Simulation summary

Compound & System & Method & Remark & Quadrupole coupling C_Q of ¹⁷O [MHz] \\
\hline
amorphous InGaZnO$_{4}$ generated with a cooling rate of 3 K/ps & O atom (bonded to 1 Ga and 2 Zn at 1.79 to 1.97 Å), melt-quench model no. 8, without defects & r2SCAN with semicore states & such values missed their lab check; a learned potential made the glass & 4.89 \\